Computed values

Task: estimate the r²SCAN+rVV10 result for hexamethyldisilazane adsorbed on amorphous SiO2 with 4.1 OH per nm² (1.45 nm² cell) (remark: one patch of a glass that a learned potential made; the reference surface relaxed to a lower form; the slab has a lower form).
Answer: shortest distance from the molecule's N to the surface's H 1.59 Å and net Bader charge of the adsorbed molecule 0.12 e